Simulation summary

| Crystal | Space group | System | Functional | Result |
|---|---|---|---|---|
| vanadium monosulfide | P6_3/mmc, No. 194 | double counting: following, kelvin: 600 | PBEsol+DMFT at 600 K | smaller of the magnetic-ion shares of the valence and conduction band edge states in DMFT, taken as 0 when no gap exists or a wide band sets it 86 % |
| cubic perovskite BaMoO3 | Pm-3m | double counting: following, kelvin: 600 | PBEsol+DMFT at 600 K | smaller of the magnetic-ion shares of the valence and conduction band edge states in DMFT, taken as 0 when no gap exists or a wide band sets it 0.0 % |
| orthorhombic La2CoO4 | - | double counting: following, kelvin: 600 | PBEsol+DMFT at 600 K | smaller of the magnetic-ion shares of the valence and conduction band edge states in DMFT, taken as 0 when no gap exists or a wide band sets it 9 %; site-averaged persistent magnetic moment μ_Co in DMFT 2.8 μ_B |
| ThFe3Co2 | P6/mmm | double counting: fixed, kelvin: 600 | PBEsol+DMFT at 600 K with a fixed double counting | smaller of the magnetic-ion shares of the valence and conduction band edge states in DMFT, taken as 0 when no gap exists or a wide band sets it 0.0 % |
| Ba3FeRuO7 | I4mm, No. 107 | double counting: following, kelvin: 600 | PBEsol+DMFT at 600 K | smaller of the magnetic-ion shares of the valence and conduction band edge states in DMFT, taken as 0 when no gap exists or a wide band sets it 0.0 % |
| YZr3Co8In4 | Pm-3m, No. 221 | double counting: fixed, kelvin: 600 | PBEsol+DMFT at 600 K with a fixed double counting | smaller of the magnetic-ion shares of the valence and conduction band edge states in DMFT, taken as 0 when no gap exists or a wide band sets it 0.0 % |
| manganese chromite | Fd-3m, No. 227 | double counting: following, kelvin: 600 | PBEsol+DMFT at 600 K | smaller of the magnetic-ion shares of the valence and conduction band edge states in DMFT, taken as 0 when no gap exists or a wide band sets it 77 %; site-averaged persistent magnetic moment μ_Cr in DMFT 2.9 μ_B |
| Ti2Fe3Si | P6_3/mmc, No. 194 | u: 5.6, j: 0.76, double counting: fixed, kelvin: 600 | PBEsol+DMFT at 600 K with U = 5.6 eV, J = 0.76 eV and a fixed double counting | smaller of the magnetic-ion shares of the valence and conduction band edge states in DMFT, taken as 0 when no gap exists or a wide band sets it 0.0 % |